DFT (r2SCAN) run on S diffusion along the coincidence interface of Ir(111) with O-terminated α-quartz SiO2(0001), matched at 13:4 surface cells, rotated by 13.9°, SiO2 strained by -0.4% and -0.4% (remark: this method missed its lab check; an idealized interface) finished: E_m of the substitutional S–Ir vacancy pair along [-101] = 2.61 eV, E_m of the substitutional S–Ir vacancy pair along [1-21] = 2.61 eV, sulfur interstitial or interstitialcy migration barrier in the [-101] direction = 1.60 eV, sulfur interstitial or interstitialcy migration barrier in the [1-21] direction = 1.60 eV